Simulation summary

| compound | symmetry | functional | remark | CBM effective mass [m_e] |
|---|---|---|---|---|
| AgSO3 (silver dithionate) | P21/m | LDA+U | doubtful | 0.78 |
| cubic SrZrO3 | Pm-3m | LDA | - | 0.46 |